Within DFT (PBEsol), the band of the N-H stretch of hydrogen-bonded NH3 bonded to Ga (the 2nd highest in wavenumber of 3 such; 3 modes per cell) on GaN(0001), with NH2 on three in four of the top Ga atoms and NH3 on the rest (1.0 nm² cell) (remark: the slab has an unscreened polarization field) is found to have an intensity-weighted band centre (harmonic) of 2956 cm^-1.